{"formula": "CuAg6", "sg": "I4/mmm", "xc": "LDA", "density of states N(E) averaged over approximately EF ± 0.4 eV [states/eV per atom]": 0.273}
{"formula": "In3NAsSb", "sg": "Imm2", "case": "Al substituting for In (site 1 of 3), 1 in 15", "xc": "r²SCAN", "density of states N(E) averaged over approximately EF ± 0.4 eV [states/eV per atom]": 0.170}
{"formula": "AlPt2", "sg": "I4/mmm", "xc": "r²SCAN", "density of states N(E) averaged over approximately EF ± 0.4 eV [states/eV per atom]": 0.345}
{"formula": "VTi2Si3", "sg": "Amm2", "xc": "GGA-PBEsol", "density of states N(E) averaged over approximately EF ± 0.4 eV [states/eV per atom]": 0.680}
{"formula": "BaRh6Si4", "sg": "P-6m2", "xc": "GGA-PBEsol", "density of states N(E) averaged over approximately EF ± 0.4 eV [states/eV per atom]": 0.365, "shear modulus (VRH average) [GPa]": 87.78, "E_VRH [GPa]": 228.7, "elastic constant C11 [GPa]": 299.3, "elastic constant C12 [GPa]": 118.1, "elastic constant C13 [GPa]": 154.8}
{"formula": "MoW3V3", "sg": "P-1", "case": "molybdenum-site rhenium (Re_Mo), 1 out of 4", "xc": "BEEF-vdW", "density of states N(E) averaged over approximately EF ± 0.4 eV [states/eV per atom]": 0.714}
{"formula": "Rh5VHf2", "sg": "Pbam", "case": "hafnium-site titanium (Ti_Hf), 1 out of 8", "xc": "r²SCAN", "density of states N(E) averaged over approximately EF ± 0.4 eV [states/eV per atom]": 0.652}
{"formula": "ordered HfS0.5Te1.5", "sg": "C2/m", "case": "neutral hafnium monovacancy (VHf) (8-fold site), simulation box of 36 atoms", "xc": "HSE06+D3(BJ)", "density of states N(E) averaged over approximately EF ± 0.4 eV [states/eV per atom]": 0.212}
{"formula": "Pt3Al", "sg": "P4/mbm", "xc": "GAM", "density of states N(E) averaged over approximately EF ± 0.4 eV [states/eV per atom]": 0.591}
{"formula": "RuIrO4", "sg": "I41md", "xc": "LDA", "density of states N(E) averaged over approximately EF ± 0.4 eV [states/eV per atom]": 0.484}
{"formula": "La3Pd4", "sg": "R-3", "case": "neutral Pd vacancy (site 1 of 3), 28-atom cell", "xc": "HSE06", "density of states N(E) averaged over approximately EF ± 0.4 eV [states/eV per atom]": 0.552}
{"formula": "GaAu5Sc6", "sg": "Cmmm", "xc": "r²SCAN", "density of states N(E) averaged over approximately EF ± 0.4 eV [states/eV per atom]": 0.630}
{"formula": "Au3Pt2Y3", "sg": "P31m", "xc": "optB88-vdW", "density of states N(E) averaged over approximately EF ± 0.4 eV [states/eV per atom]": 0.568}
{"formula": "HfTiCr6C4N4", "sg": "P-1", "xc": "mBEEF", "density of states N(E) averaged over approximately EF ± 0.4 eV [states/eV per atom]": 0.478}
{"formula": "Pd2Co3", "sg": "P63/mmc", "case": "palladium-site indium (InPd), 25% In doping", "xc": "PBEsol+SOC", "density of states N(E) averaged over approximately EF ± 0.4 eV [states/eV per atom]": 1.090, "net magnetic moment of the simulation cell (spin only) [Bohr magnetons]": 11.28, "highest spin magnetic moment among all atomic sites [Bohr magnetons]": 1.930, "maximum absolute local orbital moment [Bohr magnetons]": 0.103}
{"formula": "Au2InSn3", "sg": "P-6m2", "case": "Zn substituting for Sn (site 4 of 4), 1 in 18", "xc": "GGA-PBEsol", "remark": "doubtful", "density of states N(E) averaged over approximately EF ± 0.4 eV [states/eV per atom]": 0.456}
{"formula": "NbTaN", "sg": "Cm", "case": "nitrogen-site sulfur (SN) (site 2 of 2), 16.7% S doping", "xc": "LAK", "density of states N(E) averaged over approximately EF ± 0.4 eV [states/eV per atom]": 0.448}
{"formula": "Sn2ReMoS8", "sg": "P-6m2", "xc": "r2SCAN+rVV10", "density of states N(E) averaged over approximately EF ± 0.4 eV [states/eV per atom]": 0.221}
{"formula": "Cu3Ni4Pd", "sg": "P2/c", "case": "palladium-site silver (AgPd), 1 out of 4", "xc": "r²SCAN", "density of states N(E) averaged over approximately EF ± 0.4 eV [states/eV per atom]": 0.872, "net magnetic moment of the simulation cell (spin only) [Bohr magnetons]": 10.5, "highest spin magnetic moment among all atomic sites [Bohr magnetons]": 0.719}
{"formula": "Ni4Co3Fe3", "sg": "P3m1", "case": "cobalt-site zinc (ZnCo) (next to 6 Co, 3 Fe and 3 Ni), 16.7% Zn doping", "xc": "GGA-PBEsol", "density of states N(E) averaged over approximately EF ± 0.4 eV [states/eV per atom]": 1.086, "near-EF spin polarization [%]": -35.80, "net magnetic moment of the simulation cell (spin only) [Bohr magnetons]": 26.92, "highest spin magnetic moment among all atomic sites [Bohr magnetons]": 2.404}
{"formula": "Mn3CrHf2", "sg": "R-3m", "case": "neutral manganese monovacancy (VMn), simulation box of 24 atoms", "xc": "GGA-PBEsol", "remark": "doubtful", "density of states N(E) averaged over approximately EF ± 0.4 eV [states/eV per atom]": 1.111, "net magnetic moment of the simulation cell (spin only) [Bohr magnetons]": 3.33, "highest spin magnetic moment among all atomic sites [Bohr magnetons]": 0.652}
{"formula": "Zn4Ag", "sg": "I4/mmm", "xc": "GGA-PBEsol", "remark": "doubtful", "density of states N(E) averaged over approximately EF ± 0.4 eV [states/eV per atom]": 0.264}
{"formula": "ordered Sc2PSe0.25S0.75", "sg": "Fmm2", "xc": "SG4", "density of states N(E) averaged over approximately EF ± 0.4 eV [states/eV per atom]": 0.368}
{"formula": "AlB2-type TaB2", "sg": "P6/mmm", "xc": "MS2", "density of states N(E) averaged over approximately EF ± 0.4 eV [states/eV per atom]": 0.320}